With r2SCAN meta-GGA, we obtain for a Zn atom (neighbours O at 1.92, 1.94, 2.02 and 2.03 Å; nearest metal Ga at 3.06 Å; 2.67 Å from the defect) at interstitial H (charge +1; as a hydroxyl; nearest metals Zn at 2.5 Å, Zn at 2.5 Å, In at 2.6 Å, Zn at 2.7 Å and Ga at 3.1 Å) in amorphous InGaZnO4 (remark: not checked against measurements; a learned potential made the glass; includes a lasting rearrangement of the glass; without the cell's charged background, about 0.2 eV higher per unit of positive charge; with the core hole its sign may differ) a ΔEB(Zn 1s, initial state) with respect to the pristine-film Zn average of -0.42 eV and a ΔEB(Zn 1s, initial state) with respect to the same site in the defect-free cell of -0.27 eV.